Calculated properties

gadolinium zirconate (110) (Ama2) was studied in r2SCAN, where its ionization energy equals 6.14 eV.
Within r2SCAN, SmPaO4 (I41/amd) is found to have an energy of formation of -3.98 eV/atom.
Within r2SCAN, an isolated Cu impurity in ScHf2NbC3N (R3m) is found to have a heat of solution of Cu of 2.82 eV, a heat of solution of Cu at saturation of 2.82 eV, a change of volume by one atom of Cu of 9.0 Å³ and an excess of the heat at saturation over that from the element of 0.00 eV.
A neutral Y vacancy in CaY7Ag2GeSi6As3 (Cm) (Y-rich) was studied in r2SCAN, where its defect formation energy equals 4.62 eV.
Within r2SCAN, BaTiSi3O9 (P-6c2) is found to have a hole self-trapping energy of 0.73 eV and a depth of the self-trapped hole's level of 2.03 eV.
Mn3Fe9Si4 (Amm2) was studied in r2SCAN, where its volume equals 11.7 Å³/atom.
Within HSE06, SnGeSi2 (I-42d) is found to have a calculated least direct gap of 1.20 eV.
CsNb12C8Se8 (P-3m1) was studied in r2SCAN, where its shear modulus equals 32 GPa and its Young's modulus equals 80 GPa.
Al7IrW12O48 (P1) was studied in HSE06, where its calculated least direct gap equals 3.92 eV and its calculated band gap with spin-orbit coupling equals 3.56 eV.
Within r2SCAN+rVV10, PdGaF7 (C2/c) is found to have a density of 4.62 g/cm³, an energy above competing phases of 32 meV/atom and a cohesive energy of 3.57 eV/atom.
Within DD-RSH-CAM with spin-orbit coupling, MgWN2 (R3m) is found to have a calculated band gap of 1.58 eV.
boron fluoride oxide (Pca21) was studied in r2SCAN, where its energy of formation equals -2.76 eV/atom. In the lab, B3O3F3 (phase not stated) shows a formation enthalpy of -2454 kJ/mol, or -2.826 eV/atom (298.15 K, solution calorimetry).